DFT results

trigonal Pr2MgNiO6 [P31c]; r2SCAN, harmonic; single-axis r.m.s. atomic displacement √⟨u²⟩ of Ni at T = 298 K (r2SCAN meta-GGA) 0.056 Å